First-principles data

## Zn2STe (space group R3m), +0.75% biaxial strain in the (0001) plane
PBEsol on HSE06 bands+SOC results
mean mobility of electrons over crystal directions at 300 K: 464.2 cm² V⁻¹ s⁻¹
electron mobility (strain-plane average, 300 K): 451.6 cm² V⁻¹ s⁻¹
electron mobility perpendicular to the strained plane at 300 K: 489.3 cm² V⁻¹ s⁻¹
hole mobility μh at 300 K (averaged over directions): 175.0 cm² V⁻¹ s⁻¹
mean in-plane hole mobility at 300 K (plane of strain): 243.1 cm² V⁻¹ s⁻¹
mobility of holes along the normal to the strained plane at T = 300 K: 38.68 cm² V⁻¹ s⁻¹

## Sb₂GaP₂As (space group No. 119), lattice parameters set to In₂GaP₂As values
DFT-PBEsol results
average DOS within approximately ±0.2 eV of the Fermi level: 0.479 states/eV per atom

## CsLi₃F₄ (space group No. 221)
DFT-PBE results
bulk modulus B: 34 GPa

## MgHg₂S₃ (space group No. 119)
DFT-PBEsol results
single-crystal elastic constant C13: 52.65 GPa
single-crystal elastic constant C33: 66.62 GPa
single-crystal elastic constant C44: 24.32 GPa
Poisson's ratio νH in the Hill approximation: 0.373
polycrystalline longitudinal sound velocity: 3.699 km/s
S-wave velocity of the polycrystalline material: 1.663 km/s

## 3C-SiC, +3% (110) biaxial strain, out-of-plane dimension fixed
DFT (LDA) results
computed E_gap: 1.15 eV
observed: unstrained SiC (β (cubic, diamond-type), F-43m): band gap 2.2 eV

## MoTa₂C₃ (space group No. 164)
DFT-PBEsol results
bulk modulus B: 348 GPa

## D022 TiAl₃ (space group No. 139), ε_[001] = +0.8%, uniaxial
DFT-PBEsol results
length of lattice vector a: 3.810 Å
unit-cell parameter c: 8.624 Å
ρ: 3.416 g/cc
mean nearest-neighbour distance: 2.694 Å
minimum distance from Ti to its nearest neighbors: 2.694 Å
distance from titanium to the furthest atom in its first coordination sphere: 2.877 Å
observed: unstrained TiAl3 (D0_22, I4/mmm): a = 3.85, c = 8.59 Å; unstrained TiAl3 (I4/mmm): density 3.36 g/cm³

## TiZr₂N₃ (space group No. 164)
DFT-PBE results
average DOS within approximately ±0.2 eV of the Fermi level: 0.342 states/eV per atom